Calculated properties

Q: What does hybrid DFT (HSE06) give for ordered Si0.5Sn0.5 [P-3m1, No. 164] (remark: doubtful)?
A: The calculated smallest valence-to-conduction band gap at the same k-point is 0.898 eV.